{"compound": "Ta_Ge-doped rutile-type GeO2 (P42/mnm) at 2.08% Ge-site occupancy (7.5×10^20 cm^-3)", "system": "periodically repeated neutral dopants, lattice constants fixed at the undoped r2SCAN values, no SOC", "method": "r2SCAN meta-GGA", "remark": "not checked against measurements; dopant states pin the Fermi level, so the carrier count is an estimate", "mean energy of the third-lowest majority-spin Ta d level in the conduction band (above the valence band edge) [eV]": 4.87, "bottom of the third-lowest majority-spin Ta d level in the conduction band (above the valence band edge) [eV]": 4.82, "top of the third-lowest majority-spin Ta d level in the conduction band (above the valence band edge) [eV]": 4.91, "filling of the third-lowest majority-spin Ta d level in the conduction band [%]": 0.0, "share on Ta of the third-lowest majority-spin Ta d level in the conduction band [%]": 63}